Computed values

crystal & case & functional & remark & E_FS − E_IS [eV] \\
\hline
near-interface Ga dangling bond with three N back-bonds at SiO2 on both polar faces of GaN & 0.7 Å into the GaN from interface 1, the Ga face, (0001), of GaN against SiO2, total charge 0, reaction: among the atoms of Ga-F + H2O, a step that breaks Ga-F, Ga-O and Ga-O and forms Ga-O, Ga-O and Ga-F & r²SCAN+rVV10 & one path at one site in one model; not checked against measurements & -1.45 \\
normally bonded Si-Si pair near the interface between SiO2 and the (001) face of Si0.75Ge0.25 constrained to the Si in-plane lattice parameter & 1.6 Å into the Si0.75Ge0.25 from interface 1, total charge 0, reaction: Si-Si + H2S → Si-SH + H-Si & r²SCAN+rVV10 & one path at one site in one model; an end point may not be fully relaxed; the reactants have a lower arrangement; the products have a lower arrangement; not checked against measurements & 1.05 \\
O vacancy near the interface of SiO2 on Si-strained Si0.5Ge0.5(001) & 0.1 Å into the amorphous SiO2 from interface 1, total charge +1, reaction: among the atoms of Si-H-Si, a step that breaks Si-H and forms Si-Si and O-H & HISS & one path at one site in one model; not checked against measurements & 0.85 \\
a C dangling bond (backed by three Si, a C adatom over a second-layer C) near the interface of SiO2 on the polar faces of 4H-SiC & 0.5 Å into the amorphous SiO2 from interface 1, the Si face, (0001), of 4H-SiC against SiO2, total charge +1, reaction: among the atoms of C-H + H on an anion, a step that breaks C-H and C-H and forms C-C, Si-C and H-H & r²SCAN & one path at one site in one model; the same calculation in HSE06 missed its lab check & 2.01 \\